DFT results

Formula & Case & Functional & Hirshfeld N$_α$ − N$_β$ for the terminal H on the central Sc \\
\hline
gaseous ScCp2H⁻ & doublet, anion of: bis(cyclopentadienyl)hydridoscandium & ωB97X-D3(BJ) & 0.00 \\